Simulation summary

The reaction [C2H5O]* + HfCl4 → Cl* + [C2H5O]HfCl3 at a full inhibitor layer of ethanol (bound by EtOH → C2H5O* + ½ H2; 5.9 per nm²), less one molecule per cell, on bare Mo(110) (1.54 nm² cell) was studied in optB88-vdW//r2SCAN+rVV10 (remark: not checked against measurements; the reference layer relaxed to a lower form), where its reaction energy from the separated reactants to the adsorbed products equals -0.85 eV and its E(separated products) − E(separated reactants) equals 0.26 eV.